Calculations on the yttrium iron chromium nitride Y$_{3}$FeCrN$_{5}$ (Imm2, no. 44) with r²SCAN yield a maximum local magnetic moment of 2.28 μ_B, a magnetization of 0.00 T and a magnitude of the spin polarisation of the Fermi-level density of states of 0.0 %.
Calculations on Ba$_{2}$PuPoO$_{6}$ (C2/m, no. 12) with r²SCAN yield a maximum local magnetic moment of 3.58 μ_B, a magnetization of 0.00 T and an energy gain of the FM state over the most stable alternative spin configuration of -1 meV per magnetic atom.
Calculations on EuGaAl (P63/mmc) with r²SCAN yield a maximum local magnetic moment of 6.82 μ_B, a magnetization of 1.14 T, a magnitude of the spin polarisation of the Fermi-level density of states of 69 % and an energy gain of the FM state over the most stable alternative spin configuration of 25 meV per magnetic atom.
Calculations on B2 MnNi with r²SCAN yield a maximum local magnetic moment of 3.78 μ_B, a magnetization of 2.25 T, a magnitude of the spin polarisation of the Fermi-level density of states of 40 % and an energy gain of the FM state over the most stable alternative spin configuration of 17 meV per magnetic atom.
Calculations on Fe(OH)Cl2·H2O (P1) with r²SCAN yield a maximum local magnetic moment of 3.74 μ_B, a magnetization of 0.00 T and an energy gain of the FM state over the most stable alternative spin configuration of -114 meV per magnetic atom.
With r2SCAN+U, we obtain for NaSrFeIrO$_{6}$ (R3, no. 146) a maximum local magnetic moment of 3.89 μ_B, a magnetization of 0.00 T and an energy gain of the FM state over the most stable alternative spin configuration of -1 meV per magnetic atom.
With r²SCAN, we obtain for Na2RuTeO6 (R3) (remark: the magnetic order is undecided) a maximum local magnetic moment of 1.16 μ_B, a magnetization of 0.18 T and an energy gain of the FM state over the most stable alternative spin configuration of 0.0 meV per magnetic atom.
With r2SCAN+rVV10, we obtain for Na2MnSe3 (C2/m) a maximum local magnetic moment of 3.28 μ_B, a magnetization of 0.00 T and an energy gain of the FM state over the most stable alternative spin configuration of -6 meV per magnetic atom.
Calculations on KMo2O6 (P4/m) with r²SCAN (remark: the magnetic order is undecided) yield a maximum local magnetic moment of 0.15 μ_B, a magnetization of 0.03 T and a magnitude of the spin polarisation of the Fermi-level density of states of 23 %.
With r2SCAN+U, we obtain for CaMn4O5 (I-4) a maximum local magnetic moment of 3.98 μ_B, a magnetization of 0.00 T and an energy gain of the FM state over the most stable alternative spin configuration of -139 meV per magnetic atom.
Calculations on intermetallic VFeNi$_{6}$ (Fm-3m, no. 225) with r2SCAN+rVV10 yield a maximum local magnetic moment of 3.32 μ_B, a magnetization of 0.76 T, a magnitude of the spin polarisation of the Fermi-level density of states of 19 % and an energy gain of the FM state over the most stable alternative spin configuration of 30 meV per magnetic atom.
Calculations on KCoIO$_{6}$ (C222$_{1}$, no. 20) with r2SCAN+U (remark: the magnetic order is undecided) yield a maximum local magnetic moment of 0.93 μ_B, a magnetization of 0.09 T and an energy gain of the FM state over the most stable alternative spin configuration of 0.0 meV per magnetic atom.
With r2SCAN+rVV10, we obtain for the rubidium manganese hydride RbMnH$_{3}$ (P6$_{3}$/mmc, no. 194) a maximum local magnetic moment of 3.64 μ_B, a magnetization of 0.00 T and an energy gain of the FM state over the most stable alternative spin configuration of -159 meV per magnetic atom.
With r2SCAN+U, we obtain for the lithium chromium oxide Li$_{5}$Cr$_{3}$O$_{8}$ (P1, no. 1) a maximum local magnetic moment of 2.32 μ_B, a magnetization of 0.61 T and an energy gain of the FM state over the most stable alternative spin configuration of 1.6 meV per magnetic atom.
With r2SCAN+U, we obtain for the potassium iron palladium fluoride KFePdF$_{6}$ (Pmma, no. 51) a maximum local magnetic moment of 4.03 μ_B, a magnetization of 0.00 T and an energy gain of the FM state over the most stable alternative spin configuration of -177 meV per magnetic atom.
With r2SCAN+U, we obtain for the manganese titanium oxide Mn$_{3}$Ti$_{3}$O$_{8}$ (P2/c, no. 13) a maximum local magnetic moment of 4.19 μ_B, a magnetization of 0.21 T and an energy gain of the FM state over the most stable alternative spin configuration of -34 meV per magnetic atom.